{"compound": "magnesium germanium nitride (MgGeN2)", "space_group": "R-3m", "system": "biaxial ε∥ = -1.5%, (10-10) plane", "method": "PET-OMAD-S (machine-learned potential)", "E_strained − E_unstrained [meV atom⁻¹]": 6.367, "average in-plane normal stress (+ tensile, − compressive) [GPa]": -7.293}
{"compound": "LiRhS2", "space_group": "P-3m1", "method": "PET-MAD-S 1.6 (machine-learned potential)", "bulk elastic modulus [GPa]": 79}
{"compound": "YMn2Si2", "space_group": "I4/mmm", "method": "PBEsol", "magnetic moment [μ_B/atom]": 0.7}
{"compound": "Cu2InAlTe2Se2", "space_group": "P1", "method": "r2SCAN", "cell volume per atom [Å3/atom]": 26}
{"compound": "ZnGa2SiN4", "space_group": "Pmm2", "method": "PET-OMat-S (machine-learned potential)", "E_f [eV/atom]": -0.6}
{"compound": "InGa6P7", "space_group": "R3m", "system": "biaxial ε∥ = +1%, (0001) plane", "method": "HSE06", "calculated Eg [eV]": 1.9}
{"compound": "BaZrIr", "space_group": "P4/nmm", "method": "PBEsol", "density of states within about 0.2 eV of the Fermi energy [states/eV per atom]": 0.975, "Hill shear modulus [GPa]": 18.59, "Hill-averaged Young's modulus [GPa]": 49.68, "C11 [GPa]": 117.6, "C12 [GPa]": 52.15, "C13 [GPa]": 38.70}
{"compound": "LuYTa2O8", "space_group": "P2", "method": "PBEsol", "remark": "without LO-TO splitting", "highest phonon wavenumber at q = 0 (without LO–TO splitting) [cm^-1]": 803}
{"compound": "SrZrAu2", "space_group": "P4/mmm", "method": "AM05", "cell volume per atom [Å3/atom]": 23}
{"compound": "SrNiGa3", "space_group": "I4mm", "method": "SevenNet-l3i5 (machine-learned potential)", "C44 [GPa]": 23.55, "polycrystalline Poisson's ratio ν (Hill average)": 0.340, "longitudinal wave velocity of the polycrystalline aggregate [km/s]": 3.856, "isotropic aggregate VS [km/s]": 1.900, "Debye temperature ΘD from the average sound velocity [K]": 234.6}
{"compound": "MgSc2ZrO6", "space_group": "R3", "method": "PBEsol", "remark": "doubtful", "reciprocal of the direction-averaged inverse hole effective mass [m_0]": 2.764}
{"compound": "PdZnF6", "space_group": "R-3", "method": "evGW0@r²SCAN", "calculated Eg [eV]": 5.2}
{"compound": "LiTiRhPb", "space_group": "F-43m", "method": "PBEsol", "total (electronic + ionic) dielectric constant": 36}
{"compound": "TaWSe2Te2", "space_group": "P3m1", "system": "biaxial ε∥ = -0.5%, (0001) plane", "method": "r²SCAN+rVV10", "strain perpendicular to the (0001) plane [%]": 0.178}
{"compound": "InSnS3", "space_group": "P-31m", "method": "r²SCAN+rVV10", "reciprocal of the direction-averaged inverse hole effective mass [m_0]": 1.521}
{"compound": "NbWTe4", "space_group": "Cm", "method": "HSE06", "density of states within about 0.2 eV of the Fermi energy [states/eV per atom]": 0.323}
{"compound": "SrCa3Ge4", "space_group": "Cm", "system": "+1% uniaxial strain along [100]", "method": "PBEsol", "cell volume per atom [Å3/atom]": 25}
{"compound": "NiPtF6", "space_group": "R-3", "system": "+0.75% biaxial strain in the (10-10) plane", "method": "SevenNet-0 (machine-learned potential)", "lowest optical-branch frequency at the BZ center (negative for an imaginary mode) [cm^-1]": 124.7}
{"compound": "Mg3Cd2ZnTe6", "space_group": "P-4m2", "method": "PET-OMat-S (machine-learned potential)", "bulk elastic modulus [GPa]": 36}
{"compound": "AlBP2", "space_group": "Pmn21", "system": "+0.75% [100] uniaxial strain", "method": "r2SCAN", "distance from boron to the furthest atom in its first coordination sphere [angstrom]": 2.093, "mean transverse strain ε_trans [%]": -0.097}
{"compound": "CuY3N", "space_group": "Pm-3m", "method": "TM", "cell volume per atom [Å3/atom]": 21}
{"compound": "Ta2Nb2CN", "space_group": "P3m1", "system": "-1% biaxial strain in the (0001) plane", "method": "PBEsol", "lowest optical-branch frequency at the BZ center (negative for an imaginary mode) [cm^-1]": 74.74}
{"compound": "TiTe4", "space_group": "P4/mcc", "method": "r2SCAN", "E_f [eV/atom]": -0.5}
{"compound": "PtAl4", "space_group": "R-3m", "system": "on the lattice of NiAl4", "method": "r2SCAN", "density of states within about 0.2 eV of the Fermi energy [states/eV per atom]": 0.334}
{"compound": "CaLaAuCu", "space_group": "F-43m", "method": "MACE-MPA-0 (machine-learned potential)", "remark": "without LO-TO splitting", "highest phonon wavenumber at q = 0 (without LO–TO splitting) [cm^-1]": 147}
{"compound": "CdZn6Se7", "space_group": "R3m", "method": "r2SCAN", "Hill shear modulus [GPa]": 26.74, "Hill-averaged Young's modulus [GPa]": 70.21, "C11 [GPa]": 103.9, "C12 [GPa]": 43.38, "C13 [GPa]": 37.90}
{"compound": "Rb2PtSe2", "space_group": "Immm", "system": "+1.2% biaxial strain in the (100) plane", "method": "PET-OMat-S (machine-learned potential)", "lowest optical-branch frequency at the BZ center (negative for an imaginary mode) [cm^-1]": 43.29}
{"compound": "Mn2Ni3Ag", "space_group": "P4/mmm", "method": "PBEsol+SOC", "magnetic moment [μ_B/atom]": 1.4}
{"compound": "RbNaI2O6", "space_group": "Pm", "method": "SevenNet-l3i5 (machine-learned potential)", "remark": "without LO-TO splitting", "highest phonon wavenumber at q = 0 (without LO–TO splitting) [cm^-1]": 767}
{"compound": "Pt4AgTiCu4", "space_group": "Pmmm", "method": "optB88-vdW", "density of states within about 0.2 eV of the Fermi energy [states/eV per atom]": 0.536}
{"compound": "CaTiV2O8", "space_group": "I-4m2", "system": "lattice parameters set to CaZrV2O8 values", "method": "DD-r²SCANH+SOC", "calculated direct band gap [eV]": 3.360}
{"compound": "CsRb2At3", "space_group": "P-3m1", "method": "HSE06", "calculated direct band gap [eV]": 3.933}